Calculated properties

Mg2GeSiP4 (I-4); DFT (PBEsol) (remark: doubtful); electron band mass: 0.40 mₑ
MgCu2SiSSe3 (Cm), (001) in-plane biaxial strain of -0.8%; r2SCAN meta-GGA; electron band mass: 0.19 mₑ
CoTeBr (P2_1/m); rev-vdW-DF2 (remark: doubtful); electron band mass: 0.45 mₑ
Te2SbAsCl2 (Cm); DFT-LDA; electron band mass: 0.24 mₑ
C26H8Br2F14N2O4 (P-1); mBEEF (remark: doubtful); electron band mass: 3.95 mₑ
SrPtF6 (Fm-3m), (001) biaxial strain, ε∥ = +4.5%, ε⊥ = 0; DFT (PBEsol) (remark: doubtful); electron band mass: 1.71 mₑ
In2Al4As3P3 (P3m1), (0001) in-plane biaxial strain of -0.75%; DFT (PBEsol); electron band mass: 0.33 mₑ
Ag2InAsSe4 (I-4); r2SCAN meta-GGA; electron band mass: 0.41 mₑ